DFT results

| Compound | Space group | Case | Theory | Remark | Result |
|---|---|---|---|---|---|
| bare (110) face of tungsten | - | MoCl5 adsorbed on a full inhibitor layer of trimethoxy(phenyl)silane (bound by SiPh(OMe)3 → SiC9H13O3* + ½ H2; 1.3 per nm²), 1.48 nm² supercell, gas pressure 10 Pa | transition-state theory on r2SCAN+rVV10 | not checked against measurements; with estimated vibrations | log10 of the equilibrium fractional coverage by the intact molecule, ignoring reactions (400 °C) 0.0 |
| gas-phase abstraction from Al(CH3)3 by atomic hydrogen to form Al(CH2)(CH3)2 and H2 | - | - | transition-state theory with Eckart tunneling on PBE0-D3(BJ)//ωB97X-D3(BJ) | - | log10 of the rate constant in cm³ molecule⁻¹ s⁻¹ (100 °C, high-pressure limit) -12.3; log10 of the rate constant in cm³ molecule⁻¹ s⁻¹ (200 °C, high-pressure limit) -11.8; log10 of the rate constant in cm³ molecule⁻¹ s⁻¹ (300 °C, high-pressure limit) -11.5; log10 of the rate constant in cm³ molecule⁻¹ s⁻¹ (400 °C, high-pressure limit) -11.2 |
| gas-phase dissociation SnCl3(OtBu)⁺ → SnCl2(OtBu) + Cl⁺ | - | - | ωB97M-V//ωB97X-D3(BJ) | not checked against measurements; the ion is at best metastable | dissociation energy at 0 K 7.12 eV |
| zincblende gallium arsenide | F-43m | substitutional B on the Ga site, lowest-energy structure taken separately for each charge | DD-r2SCAN | - | relaxation volume (charge 0) -21.4 Å³; slope of the formation energy with tensile biaxial strain in the (001) plane (charge 0) 114 meV/%; slope of the formation energy with tensile strain under uniaxial stress along [110] (charge 0) 56 meV/% |